Simulation summary

formula  system  method  remark  energy of the initial state relative to the neutral dangling bond alone and H2S in the gas [eV]  energy of the final state relative to the neutral dangling bond alone and H2S in the gas [eV]
unsaturated bond on a Ga atom bonded to three N atoms, close to the interface of SiO2 on the polar faces of GaN  0.7 Å into the GaN from interface 1, the Ga face, (0001), of GaN against SiO2, total charge 0, reaction: among the atoms of Ga• + H2S, a step that breaks Ga-O, Ga-O and S-H and forms Ga-H and Ga-S  RPBE  one path at one site in one model; not checked against measurements  1.64  0.61